At the r2SCAN+rVV10 shifted to the HSE06 gap level, Ra2HgO2I2 [C2/m] shows a long-wavelength refractive index of 2.03, an electronic contribution to the dielectric constant of 4.13, a n at 589 nm of 2.09, a birefringence Δn at long wavelengths of 0.082, a Δn at 589 nm of 0.089 and a constringence of 25.

According to r2SCAN+U shifted to the HSE06 gap, SrCoPuO5 [C2/c] has a long-wavelength refractive index of 2.22, an electronic contribution to the dielectric constant of 4.91, a n at 589 nm of 2.51, a birefringence Δn at long wavelengths of 0.059, a Δn at 589 nm of 0.287 and a direct-transition absorption onset at α = 1 × 10⁴ cm⁻¹ of 2.17 eV.

At the r2SCAN+rVV10 shifted to the HSE06 gap level, C22H28N2NiO10 [P-1] shows a long-wavelength refractive index of 1.74, an electronic contribution to the dielectric constant of 3.03, a n at 589 nm of 1.79, a birefringence Δn at long wavelengths of 0.444, a Δn at 589 nm of 0.504 and a constringence of 21.

According to r2SCAN shifted to the HSE06 gap, Na3HoTm2S6 [C2/m] has a long-wavelength refractive index of 2.21, an electronic contribution to the dielectric constant of 4.86, a n at 589 nm of 2.30, a birefringence Δn at long wavelengths of 0.111, a Δn at 589 nm of 0.137 and a constringence of 17.

Experimentally, YVO4 (tetragonal, I41/amd) has a refractive index of 2.1 (single crystal, average index) and a size of the birefringence of 0.23 (single crystal, at 589 nm). According to r2SCAN shifted to the HSE06 gap, scheelite-type yttrium vanadate has a long-wavelength refractive index of 2.16, an electronic contribution to the dielectric constant of 4.65, a n at 589 nm of 2.22, a birefringence Δn at long wavelengths of 0.112, a Δn at 589 nm of 0.125 and a constringence of 25.

According to r2SCAN shifted to the HSE06 gap, LiAc2BiO6 [P21/c] has a long-wavelength refractive index of 2.07, an electronic contribution to the dielectric constant of 4.27, a n at 589 nm of 2.12, a birefringence Δn at long wavelengths of 0.023, a Δn at 589 nm of 0.025 and a constringence of 25.

According to r2SCAN+rVV10 shifted to the HSE06 gap, RbLiPtBr6 [P312] has a long-wavelength refractive index of 2.01, an electronic contribution to the dielectric constant of 4.04, a n at 589 nm of 2.17, a birefringence Δn at long wavelengths of 0.062, a Δn at 589 nm of 0.107 and a constringence of 6.2.

According to r2SCAN+rVV10 shifted to the HSE06 gap, Na2SbAsTe4 [P2/m] has a long-wavelength refractive index of 4.08, an electronic contribution to the dielectric constant of 16.7, a n at 589 nm of 5.30, a birefringence Δn at long wavelengths of 0.756, a Δn at 589 nm of 1.406 and a direct-transition absorption onset at α = 1 × 10⁴ cm⁻¹ of 1.35 eV.

According to r2SCAN+rVV10 shifted to the HSE06 gap, phosphonium bromide [P4/nmm] has a long-wavelength refractive index of 1.92, an electronic contribution to the dielectric constant of 3.70, a n at 589 nm of 1.97, a birefringence Δn at long wavelengths of 0.032, a Δn at 589 nm of 0.036 and a constringence of 27.

According to r2SCAN shifted to the HSE06 gap, CsAg3F6 [P1] has a long-wavelength refractive index of 2.25, an electronic contribution to the dielectric constant of 5.08, a n at 589 nm of 2.98, a birefringence Δn at long wavelengths of 0.748, a Δn at 589 nm of 1.621 and a direct-transition absorption onset at α = 1 × 10⁴ cm⁻¹ of 2.21 eV.

According to r2SCAN+rVV10 shifted to the HSE06 gap, C6H6N4O4 [P-1] has a long-wavelength refractive index of 2.10, an electronic contribution to the dielectric constant of 4.40, a n at 589 nm of 2.39, a birefringence Δn at long wavelengths of 1.035, a Δn at 589 nm of 1.535 and a direct-transition absorption onset at α = 1 × 10⁴ cm⁻¹ of 2.38 eV.

According to r2SCAN+rVV10 shifted to the HSE06 gap, Ba3CeZrS6 [R-3c] has a long-wavelength refractive index of 3.22, an electronic contribution to the dielectric constant of 10.4, a n at 589 nm of 2.07, a birefringence Δn at long wavelengths of 1.608, a Δn at 589 nm of 0.777 and a direct-transition absorption onset at α = 1 × 10⁴ cm⁻¹ of 0.83 eV.

At the r2SCAN shifted to the HSE06 gap level, EuI2·2H2O [C2/c] shows a long-wavelength refractive index of 1.82, an electronic contribution to the dielectric constant of 3.32, a n at 589 nm of 1.86, a birefringence Δn at long wavelengths of 0.102, a Δn at 589 nm of 0.110 and a constringence of 31.

According to r2SCAN shifted to the HSE06 gap, PbLuAuS3 [Cmcm] has a long-wavelength refractive index of 2.90, an electronic contribution to the dielectric constant of 8.40, a n at 589 nm of 3.32, a birefringence Δn at long wavelengths of 0.190, a Δn at 589 nm of 0.338 and a direct-transition absorption onset at α = 1 × 10⁴ cm⁻¹ of 2.45 eV.

According to r2SCAN shifted to the HSE06 gap, iron trialuminide [P42/mnm] has a long-wavelength refractive index of 4.21, an electronic contribution to the dielectric constant of 17.8, a n at 589 nm of 4.59, a birefringence Δn at long wavelengths of 0.099, a Δn at 589 nm of 0.597 and a direct-transition absorption onset at α = 1 × 10⁴ cm⁻¹ of 1.47 eV.

At the r2SCAN+rVV10 shifted to the HSE06 gap level, Ba2SeS [I41/amd] shows a long-wavelength refractive index of 2.15, an electronic contribution to the dielectric constant of 4.61, a n at 589 nm of 2.26, a birefringence Δn at long wavelengths of 0.000, a Δn at 589 nm of 0.000 and a constringence of 12.

At the r2SCAN+rVV10 shifted to the HSE06 gap level, C9H4Cl6O4 [P21] shows a long-wavelength refractive index of 1.70, an electronic contribution to the dielectric constant of 2.90, a n at 589 nm of 1.73, a birefringence Δn at long wavelengths of 0.091, a Δn at 589 nm of 0.097 and a constringence of 41.

Experiment gives WO3 (P21/c) a refractive index of 2.3, an electronic permittivity of 5 (300 K) and a size of the birefringence of 0.42 (single crystal, 298 K, maximum birefringence, modified Chaulnes method). At the r2SCAN shifted to the HSE06 gap level, tungstia [R-3c] shows a long-wavelength refractive index of 2.61, an electronic contribution to the dielectric constant of 6.82, a n at 589 nm of 2.91, a birefringence Δn at long wavelengths of 0.034, a Δn at 589 nm of 0.043 and a direct-transition absorption onset at α = 1 × 10⁴ cm⁻¹ of 2.53 eV.

At the r2SCAN shifted to the HSE06 gap level, Na3U2PuN6 [C2/m] shows a long-wavelength refractive index of 2.60, an electronic contribution to the dielectric constant of 6.75, a n at 589 nm of 3.14, a birefringence Δn at long wavelengths of 0.667, a Δn at 589 nm of 1.330 and a direct-transition absorption onset at α = 1 × 10⁴ cm⁻¹ of 2.04 eV.

At the r2SCAN shifted to the HSE06 gap level, Gd(SH)S [P21/m] shows a long-wavelength refractive index of 2.31, an electronic contribution to the dielectric constant of 5.35, a n at 589 nm of 2.43, a birefringence Δn at long wavelengths of 0.094, a Δn at 589 nm of 0.117 and a constringence of 15.

At the r2SCAN+rVV10 shifted to the HSE06 gap level, KUI2Br8 [P-1] shows a long-wavelength refractive index of 2.04, an electronic contribution to the dielectric constant of 4.16, a n at 589 nm of 2.33, a birefringence Δn at long wavelengths of 0.584, a Δn at 589 nm of 0.909 and a direct-transition absorption onset at α = 1 × 10⁴ cm⁻¹ of 2.05 eV.

According to r2SCAN+rVV10 shifted to the HSE06 gap, SrCa2Sb2 [P-3m1] has a long-wavelength refractive index of 2.70, an electronic contribution to the dielectric constant of 7.31, a n at 589 nm of 3.25, a birefringence Δn at long wavelengths of 0.057, a Δn at 589 nm of 0.110 and a direct-transition absorption onset at α = 1 × 10⁴ cm⁻¹ of 2.42 eV.

Experiment gives Nb2O5 (B, C2/c) a refractive index of 2.64 (at 632.8 nm). At the r2SCAN shifted to the HSE06 gap level, Nb2O5 [P-1] shows a long-wavelength refractive index of 2.20, an electronic contribution to the dielectric constant of 4.84, a n at 589 nm of 2.28, a birefringence Δn at long wavelengths of 0.059, a Δn at 589 nm of 0.062 and a constringence of 20.

According to r2SCAN+U shifted to the HSE06 gap, K2UCl5 [Pnma] has a long-wavelength refractive index of 1.74, an electronic contribution to the dielectric constant of 3.02, a n at 589 nm of 1.78, a birefringence Δn at long wavelengths of 0.020, a Δn at 589 nm of 0.029 and a constringence of 24.